Calculated properties

rev-vdW-DF2//r²SCAN+rVV10 run on GaF3(01-12) (6-fold coordinated site), reaction Ga(hfac)2* + F* → Ga vacancy + GaF(hfac)2(g) at a top Ga atom (originally bonded to 6 F), cell area 2.01 nm² (remark: not checked against measurements; a state may be metastable) finished: desorption energy of the etching product = 3.14 eV
HSE06-D3(BJ)//r²SCAN+rVV10 run on α-AlF3(01-12) at its fivefold site, reaction Al(hfac)2* + F* → Al vacancy + AlF(hfac)2(g) at a top Al atom (originally bonded to 5 F), 1.92 nm² cell (remark: not checked against measurements; a state may be metastable) finished: desorption energy of the etching product = 3.81 eV
HSE06-D3(BJ)//r²SCAN+rVV10 run on (100) HfF4 surface, reaction Hf(NMe2)4* → Hf vacancy + Hf(NMe2)4(g) at a top Hf atom (originally bonded to 6 F), cell area 1.52 nm² (remark: not checked against measurements) finished: desorption energy of the etching product = 3.39 eV
rev-vdW-DF2//r²SCAN+rVV10 run on InF3(01-12), reaction In(OCH3)2* + F* → In vacancy + InF(OCH3)2(g) at a top In atom (originally bonded to 6 F), 1.17 nm² cell (remark: not checked against measurements) finished: desorption energy of the etching product = 4.59 eV
rev-vdW-DF2//r²SCAN+rVV10 run on pristine bixbyite Sc2O3(111) surface, reaction Sc(HCOO)3* + 3 H* (on O) → Sc vacancy holding 3 H + Sc(HCOO)3(g) at a top Sc atom (originally bonded to 5 O), cell area 1.67 nm² (remark: not checked against measurements; a state may be metastable; the last uptake includes an O atom's return to its site) finished: desorption energy of the etching product = 4.44 eV
rev-vdW-DF2//r²SCAN+rVV10 run on LaF3(0001), reaction La(hfac)* + 2 F* → La vacancy + LaF2(hfac)(g) at a top La atom (originally bonded to 9 F), 1.33 nm² cell (remark: not checked against measurements) finished: desorption energy of the etching product = 5.07 eV
HSE06-D3(BJ)//r²SCAN+rVV10 run on fluorinated β-Ga2O3(010), with 11.6 F per nm², reaction GaH2* + F* → Ga vacancy + GaH2F(g) at a top Ga atom (originally bonded to 3 F and 2 O), 1.37 nm² cell (remark: not checked against measurements; a state may be metastable; the surface is metastable, as it has a lower form) finished: desorption energy of the etching product = 3.29 eV
r²SCAN+rVV10 run on (10-14) CoCl2 surface, reaction CoBr* + Cl* → Co vacancy + CoClBr(g) at a top Co atom (originally bonded to 5 Cl), cell area 1.49 nm² (remark: not checked against measurements) finished: desorption energy of the etching product = 2.84 eV
ωB97M-V//r²SCAN+rVV10 run on fluorinated α-Al2O3(0001), with 15.3 F per nm², reaction Al(OH)* + 2 F* → Al vacancy + AlF2(OH)(g) at a top Al atom (originally bonded to 3 O and 3 F), 1.37 nm² cell (remark: not checked against measurements) finished: desorption energy of the etching product = 4.86 eV
RPBE//r²SCAN+rVV10 run on β-ZrF4 (-111) surface, reaction Zr(OCH3)2* + 2 F* → Zr vacancy + ZrF2(OCH3)2(g) at a top Zr atom (originally bonded to 6 F), cell area 1.80 nm² (remark: not checked against measurements) finished: desorption energy of the etching product = 0.50 eV
HSE06-D3(BJ)//r²SCAN+rVV10 run on fluorinated bixbyite In2O3(111), with 3.4 F per nm², reaction In(hfac)* + 2 F* → In vacancy + InF2(hfac)(g) at a top In atom (originally bonded to 3 O and 3 F), 1.78 nm² cell (remark: not checked against measurements; a state may be metastable) finished: desorption energy of the etching product = 5.44 eV
rev-vdW-DF2//r²SCAN+rVV10 run on (001) SnF4 surface, reaction Sn(hfac)3* + F* → Sn vacancy + SnF(hfac)3(g) at a top Sn atom (originally bonded to 6 F), cell area 1.65 nm² (remark: not checked against measurements; a state may be metastable; crowded by its periodic images) finished: desorption energy of the etching product = 1.81 eV